Ga3Sr4Ge [#25]; vdW-DF2; calculated band gap: 0.00 eV
Ni5Lu [#191]; PBEsol+DMFT; largest lasting moment of a d shell in the paramagnet: 0.176 μB; largest instantaneous moment of a d shell: 1.032 μB; mass enhancement of the quasiparticles: 1.753
C10H10Br4N2Zn [#14]; r2SCAN+D3(BJ)-ATM (remark: doubtful); hole mass (harmonic mean over directions): 9.226 m_e
BiAuCs2 [#63], +1.5% (100) biaxial strain; hybrid DFT (HSE06); calculated band gap: 1.20 eV
PdCs2F6 [#225]; SCAN+rVV10; calculated band gap: 2.92 eV
Be3MgGe4P8 [#5], (001) plane strained biaxially by -2.25%, remaining dimensions unchanged; DFT (r2SCAN); hole mass (harmonic mean over directions): 0.317 m_e; mean in-plane stress, positive in tension: -5.222 GPa
Co4FeCr3 [#10]; DFT (r2SCAN); volume: 10.3 Å³ per atom
Ni3RuSiGe [#187]; hybrid DFT (HSE06); calculated band gap: 0.00 eV
AuVTi2 [#131]; RPA@r2SCAN; energy of formation: -0.24 eV per atom
FeRu2LaO6 [#146], (0001) plane strained biaxially by +2.4%, remaining dimensions unchanged; DFT (r2SCAN); mean distance to the nearest neighbour: 2.090 Å; shortest distance from Fe to its first shell of neighbours: 2.109 Å; longest distance from Fe to its first shell of neighbours: 2.150 Å
MnEu2H6 [#164]; MACE-MPA-0 (machine-learned potential); energy of formation: -0.46 eV per atom
MnCu2Pt2 [#166]; DFT-PBEsol (remark: not the ground state); volume: 13.4 Å³ per atom
Ga5In2P5Sb2 [#160]; hybrid DFT (HSE06); calculated band gap: 0.36 eV
Mo3P2 [#127]; DFT (r2SCAN); reflectance at 589 nm: 67.34 %; refractive index at 589 nm: 2.627; extinction coefficient at 589 nm: 4.362; refractive index at 193 nm: 2.383; extinction coefficient at 193 nm: 2.279
CdCuPdLa [#160], in the unit cell of LaPdCuZn; HISS+SOC; calculated band gap: 0.00 eV
Al5IrFe4 [#123], +0.8% (001) biaxial strain; PET-OMat-S (machine-learned potential); energy relative to the unstrained cell: 1.067 meV/atom; mean in-plane stress, positive in tension: 1.719 GPa
PtLa4Se3 [#65]; PET-OMAD-S (machine-learned potential); shear modulus (Hill average): 11.22 GPa; Young's modulus (Hill average): 31.96 GPa; Poisson's ratio (Hill average): 0.424; longitudinal speed of sound in a polycrystal: 3.372 km/s; transverse speed of sound in a polycrystal: 1.225 km/s; elastic Debye temperature: 137.4 K
Mg3ZnHg2S4Se2 [P1]; DFT-PBEsol; energy of formation: -0.88 eV per atom
dibismuth tritelluride [#164]; HSE06+D3; mean electron mass: 0.13 electron masses [observed: Bi2Te3 (tetradymite, R-3m): electron mass = 0.58 m_e (density-of-states)]
GaHg2CuTe4 [#82]; DFT-PBEsol; bulk modulus: 48 GPa
GaCoRuTa [#216], -2% (111) biaxial strain; HISS; density of states within about 0.2 eV of the Fermi level: 0.231 states/eV per atom; spin polarisation near the Fermi level: 99.93 %; largest spin moment on one atom: 1.540 μB
CsRbPtC2 [P3m1]; DFT-PBEsol; volume: 27.0 Å³ per atom
IrRhMo4WTa [#25]; DFT-PBEsol; density of states within about 0.2 eV of the Fermi level: 1.135 states/eV per atom
ordered PbCd2Se1.5Te1.5 [#8]; evGW@r2SCAN; calculated band gap: 1.67 eV